Computed values

CoRuP2 (P21/m), [010] axis strained uniaxially by +0.5% | PBEsol+DMFT | long-time d-shell moment in the paramagnet (maximum over sites) 0.077 μ_B | highest instantaneous on-site magnetic moment of the d electrons 1.425 μ_B | mass enhancement factor 1.179
FeCo4Pt (P6/mmm) | PBEsol+DMFT | long-time d-shell moment in the paramagnet (maximum over sites) 2.380 μ_B | highest instantaneous on-site magnetic moment of the d electrons 2.686 μ_B
SnCo2SeS2 (C2/m) | PBEsol+DMFT | long-time d-shell moment in the paramagnet (maximum over sites) 0.197 μ_B | highest instantaneous on-site magnetic moment of the d electrons 1.355 μ_B | mass enhancement factor 1.334
MoSe3 (P6322) | PBEsol+DMFT | long-time d-shell moment in the paramagnet (maximum over sites) 0.152 μ_B | highest instantaneous on-site magnetic moment of the d electrons 1.806 μ_B
Ta2TiGe3C6 (P3m1) | PBEsol+DMFT | long-time d-shell moment in the paramagnet (maximum over sites) 0.058 μ_B | highest instantaneous on-site magnetic moment of the d electrons 1.457 μ_B | mass enhancement factor 1.020
Sc3CoIn (P63/mmc) | PBEsol+DMFT | long-time d-shell moment in the paramagnet (maximum over sites) 0.086 μ_B | highest instantaneous on-site magnetic moment of the d electrons 1.368 μ_B | mass enhancement factor 1.025
LaMnPtGe2 (I-4m2), -3% (001) biaxial strain | PBEsol+DMFT | long-time d-shell moment in the paramagnet (maximum over sites) 3.199 μ_B | highest instantaneous on-site magnetic moment of the d electrons 3.423 μ_B
BiVF6 (R-3), in the unit cell of BiCrF6 | PBEsol+DMFT | long-time d-shell moment in the paramagnet (maximum over sites) 1.965 μ_B | highest instantaneous on-site magnetic moment of the d electrons 2.079 μ_B
SrNiCuSi (R3m) | PBEsol+DMFT | long-time d-shell moment in the paramagnet (maximum over sites) 0.050 μ_B | highest instantaneous on-site magnetic moment of the d electrons 0.919 μ_B | mass enhancement factor 1.111
FeSbP (Pmn21), in the unit cell of RuSbP | PBEsol+DMFT | long-time d-shell moment in the paramagnet (maximum over sites) 0.731 μ_B | highest instantaneous on-site magnetic moment of the d electrons 1.815 μ_B | mass enhancement factor 1.956
FeGa4 (P4/mmm) | PBEsol+DMFT | long-time d-shell moment in the paramagnet (maximum over sites) 0.980 μ_B | highest instantaneous on-site magnetic moment of the d electrons 1.908 μ_B | mass enhancement factor 2.039
LaNiNb2O7I (P4/mmm) | PBEsol+DMFT | long-time d-shell moment in the paramagnet (maximum over sites) 1.758 μ_B | highest instantaneous on-site magnetic moment of the d electrons 1.838 μ_B